Computed values

At the r2SCAN+rVV10 level, the point defect V_Se (q = 0) in Bi₂Pb₄Se₇ (R3̄m) shows a change of the net moment by a vacancy of 0.00 μB. At the r²SCAN level, the point defect V_N (q = 0) in Co₃Mo₃N (Fd3̄m) shows a change of the net moment by a vacancy of -1.39 μB.